Simulation summary

We ran r²SCAN+rVV10 with HSE06 band edges on a hexagonal ZnS(10-10) [4H polytype]/orthorhombic Sb2Se3(100) junction and found that its VBO (ZnS relative to Sb2Se3) is -0.59 eV and its CBO (ZnS relative to Sb2Se3) is 1.51 eV. We ran r²SCAN+rVV10 with HSE06 band edges on an α-Ge3N4(10-10)/cubic InP(110) junction and found that its VBO (Ge3N4 relative to InP) is -1.52 eV and its CBO (Ge3N4 relative to InP) is 0.92 eV.